First-principles data

Crystal, Space group, System, Method, Remark, Result, experimental value
MgLaGa₂Al, I-4m2, "neutral missing magnesium atom, 25-atom cell", OFR2, -, density of states within about 0.4 eV of the Fermi energy 0.407 states/eV per atom, -
Sc2CoAl3, P63/mmc, -, MACE-MPA-0 (machine-learned potential), -, cell volume per atom 17 Å^3/atom, -
Mo6C5, C2/m, -, r2SCAN meta-GGA, -, calculated E_gap 0.0 eV, -
ZrAuIn, P6₃/mmc, -, r2SCAN+SOC, doubtful: it includes the strain energy of another functional's geometry, E_f -0.5 eV atom⁻¹, -
W3S4Te2, Cm, "V substituting for W (next to 5 S and 1 Te), 1 in 9", PET-MAD-S 1.6+D3(BJ) (machine-learned potential), -, ΔE_sub -0.8 eV, -
La₂ScInO₆, P2₁/c, -, DFT-LDA, -, CBM effective mass 0.57 m_e, -
UReB4, Cmmm, -, rVV10+SOC, -, density of states within about 0.4 eV of the Fermi energy 0.657 states/eV per atom, -
(100) Ba₂LaRh surface, P4/nmm, 10.2 Å film, HISS+SOC, -, work function φ 2.4 eV, -
NbRh, P4/mmm, "(101) surface, 4.6 Å film", DFT-LDA, -, calculated E_gap 0.0 eV, "bulk NbRh (L1_0, P4/mmm): band gap = 0 eV (a metal, no gap)"
silver aluminium sulfide (AgAlS₂), P3m1, "tin dopant on a sulfur site (4-fold site), 1 in 18", r2SCAN meta-GGA, -, ΔE_sub 4.3 eV, -
C₃N₂H₄I, C2/m, "sheet, 1 layer", DFT-LDA, -, cleavage energy 0.3 J/m2, -
C15 HoPt₂, -, "neutral missing platinum atom, 24-atom cell, Ho-rich", DFT (PBEsol), -, defect formation energy 0.8 eV, -
Rb₂NiSb₂, -, "(100) film, about 7 Å thick (on the ordered crystal's own axes), with Bi for the outermost Sb", r2SCAN meta-GGA, -, CBM depth below vacuum 2.0 eV, -
MoBiO₄, Pnc2, -, DFT (PBEsol), -, cell volume per atom 13 Å^3/atom, -
AgAl2Te4, P-42m, -, HSE06 hybrid DFT, -, density of states within about 0.4 eV of the Fermi energy 0.370 states/eV per atom, -
AgInGa₂, P4/mmm, "gold dopant on a silver site, 1 in 8", DFT-LDA, doubtful: it includes the strain energy of another functional's geometry, ΔE_sub -0.4 eV, -
(100) Fe₂NiGa surface, I4/mmm, 3.5 Å film, LDA+SOC, -, net spin moment 1.3 μB/atom, -
Ti₄TaRu₃Cu₂, Cm, "neutral copper-on-ruthenium antisite (site 1 of 3), 30-atom cell", DFT (PBEsol), -, density of states within about 0.4 eV of the Fermi energy 0.715 states/eV per atom, -
Ni₇Cu₂, P-62m, "neutral missing nickel atom (12-fold site), 27-atom cell, Cu-rich", SOGGA, doubtful: it includes the strain energy of another functional's geometry, defect formation energy 1.6 eV, -
(10-10) FeCo₅ surface, P-62m, 14.8 Å film, DFT (PBEsol), -, work function φ 4.5 eV, -
(100) SrMg₂In₆ surface, Immm, 6.7 Å film, DFT (PBEsol), "doubtful: the cells may differ in a second way, such as a distortion that only some of them made, so their differences needn't come from the stated change", density of states within about 0.2 eV of the Fermi energy 0.548 states/eV per atom, -
CoGa2, I4/mmm, "(100) surface, 4.0 Å film", WC, -, work function φ 4.4 eV, -
calcium ruthenium trioxide (CaRuO₃), -, "(001) film, about 8 Å thick", DFT-LDA, -, net spin moment 0.2 μB/atom, -
Rh5PtNi2, I4/mmm, "neutral Ni vacancy, 32-atom cell", HSE12, "doubtful: the run may have ended in a false, metastable or unconverged electronic or spin state", M_tot per cell 20.26 Bohr magnetons; largest local spin magnetic moment μ_spin 1.474 Bohr magnetons, -